revPBE predicts that rock-salt BaS (Fm-3m) has a calculated largest energy gap near the Fermi level of 2.346 eV and a calculated E_gap (HOMO-LUMO) of 2.346 eV. When it is measured, the band gap is 3.81 eV (NaCl structure, 2 K, indirect, X-Gamma). PBE+D3(BJ) predicts that a 2D sheet of Pt1 S2 Se2 Sn1 (Pm, No. 6) (1 layer) has a calculated band gap E_g of 0.86 eV. GGA-PBEsol gives the (11-20) facet of ordered Cd0.2Zn0.8S (R3m, No. 160) (3.8 Å film) an E_vac − E_CBM of 3.42 eV. GGA-PBEsol predicts that Ga1 In1 N8 Sc2 Y4 (Cm, No. 8) has a reciprocal of the direction-averaged inverse hole effective mass of 0.566 m_0 and a mixing enthalpy with respect to C2/m Y2ScInN4 and C2/m Y2ScGaN4 of 3.035 meV per atom. PBE+D3(BJ) predicts that PdNb2S6 (C2/m) has a V/N of 18.4 Å^3/atom. revTPSS gives the (100) facet of ordered CdSe0.5S0.5 (Pmn2_1, No. 31) (4.3 Å film) a calculated smallest valence-to-conduction band gap at the same k-point of 2.196 eV. r²SCAN+rVV10 predicts that the (001) facet of scheelite-type lead molybdate (12.3 Å film) has a calculated band gap E_g of 2.81 eV. LDA predicts that P_S (site 1 of 3) in a sheet of Hf1 S3 Se1 Zr1 (5.56% P) has a thickness t measured between outermost atomic centres of 3.155 Å, a mean dopant–neighbour distance over the 3 closest atoms of 2.514 Å and a relative variation of the area per atom of -0.829 %. HSE predicts that Te_i⁰ in ordered CdS0.5Te0.5 (R3m, No. 160) (28-atom cell) has a calculated largest energy gap near the Fermi level of 1.359 eV and a calculated E_gap (HOMO-LUMO) of 1.359 eV. HSE06@PBE predicts that Cd4 Cl12 K1 Rb3 (Im-3m, No. 229) has a calculated band gap E_g of 2.99 eV. HSE predicts that Ag substituting for Cd in zinc-blende CdSe (F-43m) (1 in 16) (remark: doubtful) has a cell spin magnetic moment of 1 Bohr magnetons. GFN1-xTB (tight binding) gives Si_Ge⁰ (site 5 of 5) in ordered Sn0.125Ge0.625Si0.25 (P3m1, No. 156) (32-atom cell) an electronic density of states near the Fermi level (within about 0.4 eV) of 0.106 states/eV per atom. PET-OMat-S (machine-learned potential) predicts that NaLiMgMn3O8 (R3m) has a bulk elastic modulus of 95 GPa. LDA gives N_O (site 5 of 6) in ordered Mg0.5Zn0.5O (Cm, No. 8) (16.7% N) a cell spin magnetic moment of 1 Bohr magnetons and a largest local spin magnetic moment μ_spin of 0.783 Bohr magnetons. GGA-PBE predicts that a 2D sheet of Bi2 Sb2 Se1 Te5 has a ΔH_f of -0.19 eV/atom. GGA-PBEsol gives PtBi2 (I4/mmm) an electronic density of states near the Fermi level (within about 0.2 eV) of 0.446 states/eV per atom, a mean Fermi velocity ⟨v_F⟩ of 7.541 10⁵ m/s, a G_H of 18.13 GPa, a polycrystalline Young's modulus (Hill) of 49.78 GPa, a stiffness matrix element C11 of 96.26 GPa and a stiffness matrix element C12 of 70.83 GPa. GGA-PBE predicts that Cu substituting for Co in Co2NiSi6 (Immm) (25% Cu) has a unit-cell parameter a of 3.831 Å, a cell parameter along the b axis of 5.408 Å, a lattice parameter c of 11.47 Å, a mean dopant–neighbour distance over the 8 closest atoms of 2.398 Å and a relative change in volume per atom of 2.208 %. GGA-PBE gives Va_W⁰ in ordered W0.5Mo0.5Si2 (Cmmm, No. 65) (48-atom cell, from the pure elements) (remark: doubtful: it includes the strain energy of another functional's geometry) a formation energy of 2.94 eV. GGA-PBEsol gives the (010) facet of Pd1 Si2 Ti1 (Pmc2_1, No. 26) (14.3 Å film) an average nearest-neighbor distance ⟨d_NN⟩ of 2.426 Å, a film thickness (nucleus to nucleus) of 13.57 Å and a minimum interatomic distance of 2.353 Å. LDA predicts that Ca1 Mg1 O8 Rh4 (F-43m, No. 216) has a calculated band gap E_g of 1.02 eV. PET-OMAD-S (machine-learned potential) gives the (11-20) facet of WC-type molybdenum phosphide (8.0 Å film) a surface formation energy of 2.54 J m⁻². GGA-PBE predicts that the (111) facet of AuCu3-type LaPd3 (4.8 Å film) has an electronic density of states near the Fermi level (within about 0.2 eV) of 0.351 states/eV per atom. GGA-PBEsol predicts that HfGeO4 (Cmmm) (under -0.8% of biaxial strain in the (010) plane (on the ordered crystal's own axes)) has a unit-cell parameter a of 6.447 Å, a cell parameter along the b axis of 6.638 Å and a lattice parameter c of 3.019 Å. LDA predicts that the (010) facet of Au1 Cd1 Sn8 (C222, No. 21) (5.9 Å film) (remark: doubtful) has an electronic density of states near the Fermi level (within about 0.2 eV) of 0.674 states/eV per atom. revPBE predicts that Cd1 O3 Zn2 (Imm2, No. 44) has a calculated smallest valence-to-conduction band gap at the same k-point of 0.268 eV. GGA-PBEsol predicts that a 2D sheet of chromium(III) chloride (CrCl3) has an ionization energy of 6.47 eV. GGA-PBE predicts that Ag1 Ta2 (Cmmm, No. 65) has an electronic density of states near the Fermi level (within about 0.4 eV) of 0.925 states/eV per atom. MACE-MPA-0 (machine-learned potential) gives the (110) facet of chalcopyrite copper gallium telluride (6.4 Å film) a surface formation energy of 0.27 J m⁻². SevenNet-0 (machine-learned potential) predicts that Al2InGa9N12 (Cm) has a bulk elastic modulus of 176 GPa. LDA gives Br substituting for Se (next to 3 Bi) in a sheet of Bi3SbSe3Te3 (1 in 6) (remark: doubtful) a cell spin magnetic moment of 0.000 Bohr magnetons and a largest local spin magnetic moment μ_spin of 0.000 Bohr magnetons. LDA predicts that a sheet of TiPI (P3m1) (2 layers) (remark: doubtful) has an E_vac − E_F of 3.91 eV. r²SCAN predicts that the (10-10) facet of Mo1 N2 V1 (P-3m1, No. 164) (7.2 Å film) has an E_vac − E_F of 4.38 eV.